DFT (r2SCAN) run on SiC (F-43m, cubic), under a constant hydrostatic pressure of 8 GPa, in tension along [100], other stresses relaxed, stress and strain counted from the hydrostatic state finished: separation of the silicon–carbon neighbours most extended by the load at 27.5% applied tensile strain = 2.019 Å, separation of the silicon–carbon neighbours most extended by the load at 30% applied tensile strain = 2.039 Å, separation of the silicon–carbon neighbours most extended by the load at 32.5% applied tensile strain = 2.060 Å, separation of the silicon–carbon neighbours most extended by the load at 35% applied tensile strain = 2.076 Å, separation of the silicon–carbon neighbours most extended by the load at 37.5% applied tensile strain = 2.092 Å, separation of the silicon–carbon neighbours most extended by the load at 40% applied tensile strain = 2.104 Å